First-principles data

Q: What does GGA-PBE give for tetragonal Cu$_{3}$Co$_{2}$Ni [P4/mmm]?
A: The mean density of states in a window of roughly ±0.2 eV centred on E$_{F}$ is 1.111 states/eV per atom, the degree of spin polarisation around E$_{F}$ is -59.59 % and the largest local magnetic moment (spin contribution) is 1.709 μB.

Task: estimate the GGA-PBE result for orthorhombic TaMoGeSi$_{3}$ [Amm2].
Answer: mean density of states in a window of roughly ±0.2 eV centred on E$_{F}$ 0.264 states/eV per atom

Q: What does GGA-PBE give for BeNi [Pm-3m] (-0.8% biaxial strain in the (001) plane)?
A: The mean density of states in a window of roughly ±0.2 eV centred on E$_{F}$ is 0.467 states/eV per atom, the average v$_{F}$ is 4.664 10⁵ m/s, the energy relative to the unstrained structure is 0.401 meV/atom and the ⟨σ$_{∥}$⟩ (tension positive) is -0.962 GPa.

Q: What does r²SCAN give for tetragonal Pb$_{2}$HgSn$_{2}$Te$_{5}$ [P4mm] (at p = 1 GPa)?
A: The mean density of states in a window of roughly ±0.2 eV centred on E$_{F}$ is 0.265 states/eV per atom.

Q: What does rev-vdW-DF2 give for trigonal TaSi$_{4}$C$_{5}$ [P3m1] (+0.75% (0001) biaxial strain)?
A: The mean density of states in a window of roughly ±0.2 eV centred on E$_{F}$ is 0.265 states/eV per atom.

Q: What does GGA-PBE give for YFe2B2 [I4/mmm] (-4.5% biaxial strain in the (100) plane)?
A: The mean density of states in a window of roughly ±0.2 eV centred on E$_{F}$ is 0.739 states/eV per atom, the degree of spin polarisation around E$_{F}$ is -40.20 %, the largest local magnetic moment (spin contribution) is 0.715 μB, the energy relative to the unstrained structure is 44.73 meV/atom and the ⟨σ$_{∥}$⟩ (tension positive) is -13.38 GPa.

Task: estimate the GGA-PBEsol result for rhombohedral ReIrCu$_{2}$N$_{6}$ [R$\bar{3}$].
Answer: mean density of states in a window of roughly ±0.2 eV centred on E$_{F}$ 0.600 states/eV per atom

Q: What does GGA-PBEsol give for rhombohedral TiWVC$_{2}$ [R3m] (+2.4% (0001) biaxial strain)?
A: The mean density of states in a window of roughly ±0.2 eV centred on E$_{F}$ is 0.410 states/eV per atom, the energy relative to the unstrained structure is 17.85 meV/atom and the ⟨σ$_{∥}$⟩ (tension positive) is 10.66 GPa.

Q: What does DFT-LDA give for ZnSe [P63/mmc]?
A: The mean density of states in a window of roughly ±0.2 eV centred on E$_{F}$ is 0.114 states/eV per atom and the total energy per atom referenced to the zinc-blende (B3) structure is 282.6 meV/atom.

Q: What does GGA-PBE give for Heusler YAu2In [Fm-3m]?
A: The mean density of states in a window of roughly ±0.2 eV centred on E$_{F}$ is 0.426 states/eV per atom and the average v$_{F}$ is 8.307 10⁵ m/s.

Q: What does LAK give for Sn2Si3C4Ge [P3m1]?
A: The mean density of states in a window of roughly ±0.2 eV centred on E$_{F}$ is 0.151 states/eV per atom.

Task: estimate the AM05 result for cubic AuSn$_{3}$ [Pm$\bar{3}$m] (remark: doubtful).
Answer: mean density of states in a window of roughly ±0.2 eV centred on E$_{F}$ 0.377 states/eV per atom

Task: estimate the GGA-PBE result for an isolated sheet of TiSSe.
Answer: mean density of states in a window of roughly ±0.2 eV centred on E$_{F}$ 0.273 states/eV per atom and average in-plane Young's modulus Y$_{2D}$ 62.39 N/m

Q: What does GGA-PBEsol give for tetragonal Bi$_{2}$FeAlO$_{6}$ [P4/mmm] (at p = 1.5 GPa)?
A: The mean density of states in a window of roughly ±0.2 eV centred on E$_{F}$ is 0.302 states/eV per atom and the degree of spin polarisation around E$_{F}$ is -58.61 %.

Q: What does GGA-PBEsol give for hexagonal CoNi$_{4}$Cu$_{5}$ [P$\bar{6}$m2] (+1.5% (0001) biaxial strain)?
A: The mean density of states in a window of roughly ±0.2 eV centred on E$_{F}$ is 0.931 states/eV per atom, the degree of spin polarisation around E$_{F}$ is -25.75 %, the largest local magnetic moment (spin contribution) is 1.644 μB, the energy relative to the unstrained structure is 5.754 meV/atom and the ⟨σ$_{∥}$⟩ (tension positive) is 5.702 GPa.

Task: estimate the GGA-PBE result for copper (at p = 10 GPa).
Answer: mean density of states in a window of roughly ±0.2 eV centred on E$_{F}$ 0.288 states/eV per atom and average v$_{F}$ 11.07 10⁵ m/s

Task: estimate the GGA-PBEsol result for cubic TiW [Pm$\bar{3}$m] (+2.4% uniaxial strain parallel to [111]).
Answer: mean density of states in a window of roughly ±0.2 eV centred on E$_{F}$ 1.629 states/eV per atom, average v$_{F}$ 4.527 10⁵ m/s, energy relative to the unstrained structure 4.538 meV/atom and σ (uniaxial, tension positive) 3.727 GPa

Task: estimate the GGA-PBEsol result for Ti [Fm-3m].
Answer: mean density of states in a window of roughly ±0.2 eV centred on E$_{F}$ 1.640 states/eV per atom and average v$_{F}$ 3.584 10⁵ m/s

Q: What does GGA-PBE give for orthorhombic TaNb$_{2}$N$_{3}$ [Amm2] (+3% uniaxial strain parallel to [010])?
A: The mean density of states in a window of roughly ±0.2 eV centred on E$_{F}$ is 0.080 states/eV per atom.

Task: estimate the LAK result for Pb2BiNbO6 [P4/mmm].
Answer: mean density of states in a window of roughly ±0.2 eV centred on E$_{F}$ 0.170 states/eV per atom

Q: What does r²SCAN give for cubic molybdenum monocarbide?
A: The mean density of states in a window of roughly ±0.2 eV centred on E$_{F}$ is 0.615 states/eV per atom, the average v$_{F}$ is 6.144 10⁵ m/s, the arithmetic mean of the Voigt and Reuss shear moduli is 171.8 GPa, the Young's modulus E in the Hill approximation is 442.8 GPa, the C$_{11}$ is 680.3 GPa and the C$_{12}$ is 183.2 GPa.

Q: What does DFT-LDA give for Sn5Ge4Si [Cm] (+3% uniaxial strain along [010])?
A: The mean density of states in a window of roughly ±0.2 eV centred on E$_{F}$ is 0.090 states/eV per atom, the energy relative to the unstrained structure is 6.664 meV/atom and the σ (uniaxial, tension positive) is 2.564 GPa.

Task: estimate the PBEsol+SOC result for orthorhombic ordered W$_{0.5}$Mo$_{0.5}$N [Pmm2] (+1.5% uniaxial strain parallel to [100]).
Answer: mean density of states in a window of roughly ±0.2 eV centred on E$_{F}$ 0.539 states/eV per atom and average v$_{F}$ 5.099 10⁵ m/s

Q: What does WC give for hexagonal niobium phosphide [P$\bar{6}$m2] (+0.5% (0001) biaxial strain)?
A: The mean density of states in a window of roughly ±0.2 eV centred on E$_{F}$ is 0.270 states/eV per atom and the average v$_{F}$ is 3.166 10⁵ m/s.